HSE12 run on InAl2Sb3 (C2, monoclinic) finished: calculated band gap E_g = 1.8 eV
vdW-DF-C09 run on TaMoS4 (R3m), neutral S vacancy (site 2 of 4), 24-atom cell, from the pure elements (remark: doubtful: it includes the strain energy of another functional's geometry) finished: ΔE_f = 3.4 eV
HSE06 run on CaO(0001) surface (P63/mmc, hexagonal), 9.5 Å thick film finished: ionization energy = 5.3 eV
rVV10 run on ordered Sn0.5Ge1.5C3 (R3m, rhombohedral) finished: density of states N(E) averaged over approximately E_F ± 0.4 eV = 0.174 states/eV per atom
MS1 run on CdSnPAs (P1), S substituting for P, 1 in 10 (remark: doubtful: it includes the strain energy of another functional's geometry) finished: substitution energy = 0.0 eV
r²SCAN run on Zr2PdAl (P4/mmm, tetragonal) finished: density of states N(E) averaged over approximately E_F ± 0.4 eV = 0.722 states/eV per atom
GGA-PBEsol run on MgRh4Zn2In (P4/mmm, tetragonal), point defect Au_Mg, sublattice concentration 1/4 finished: substitution energy = 1.4 eV
LDA run on Mg3V2O8 (R-3m) (remark: doubtful: it includes the strain energy of another functional's geometry) finished: formation enthalpy = -2.8 eV per atom
MS1 run on Ir4Co, film, in (0001) orientation,, thickness ≈ 11 Å, indexed as {111} in the underlying cubic cell, Ru substituted for the outermost Ir finished: net spin moment = 0.3 Bohr magnetons per atom
HSEsol run on La2Ni2Au (Cmmm), (110) surface, 11.3 Å film (remark: doubtful: it includes the strain energy of another functional's geometry) finished: E_surf = 1.3 J/m^2
r²SCAN run on Cs2K2ZnSb2 (R-3m), Te substituting for Sb, 1 in 8 finished: substitution energy = -0.1 eV
SevenNet-l3i5 (machine-learned potential) run on Ti4Rh3 (R-3, rhombohedral), point defect Va_Rh[0], Rh-rich environment, 28 atoms per supercell finished: ΔE_f = 2.3 eV
HSE06 run on SrTaNO2 (Pm, monoclinic) finished: calculated max. energy gap near E_F = 2.053 eV, calculated HOMO-LUMO gap = 2.053 eV; vs lab value: SrTaNO2 (perovskite, I4/mcm): optical gap = 2.2 eV (diffuse reflectance)
GGA-PBEsol run on half-Heusler TiPtGe, point defect Zr_Pt, sublattice concentration 1/8 finished: substitution energy = 5.7 eV
HSE06 run on V2AgO6(100) surface (P-1, triclinic), 3.5 Å thick film finished: ionization energy = 7.4 eV
r²SCAN run on BaNbNiAs2 (I-4m2, tetragonal), point defect Bi_As, sublattice concentration 1/10 finished: unit-cell parameter a = 4.056 Å, lattice parameter c = 13.85 Å, average bond length at the dopant site (4 nearest neighbors) = 2.745 Å, relative change in volume per atom = 2.443 %
HSE06 run on Ti3Nb2Al2 (R-3m, rhombohedral), point defect Va_Nb[0], vs. pure elements, 28 atoms/cell (remark: doubtful: it includes the strain energy of another functional's geometry) finished: ΔE_f = 2.1 eV
GGA-PBEsol run on CdZn4Se3Te2(010) surface (Imm2, orthorhombic), 4.2 Å thick film finished: average nearest-neighbor distance = 2.443 Å, vertical distance between the film's topmost and bottommost nuclei = 3.249 Å, smallest interatomic separation = 2.360 Å
r²SCAN run on Cd3Zn2S2Te3(100) surface (Imm2, orthorhombic), 6.4 Å thick film finished: ionization energy = 5.2 eV
GGA-PBEsol run on GaAl5P6 (R3), neutral P vacancy (site 2 of 4), 48-atom cell, from the pure elements finished: ΔE_f = 4.2 eV
HISS run on Co4ZnGa3 (P4/mmm, tetragonal) finished: density of states N(E) averaged over approximately E_F ± 0.2 eV = 0.168 states/eV per atom
rMS-RPBEl run on Cd3HgZn2Se6 (Cm), neutral Se vacancy (next to 1 Cd, 1 Hg and 2 Zn), 36-atom cell, from the pure elements (remark: doubtful: it includes the strain energy of another functional's geometry) finished: ΔE_f = 1.5 eV
r²SCAN run on HgZnSTe (P-4m2, tetragonal) finished: unit-cell parameter a = 4.234 Å, lattice parameter c = 12.08 Å
HISS run on CaV2O6 (C2/c), (001) surface, 11.1 Å film finished: ionization energy = 8.7 eV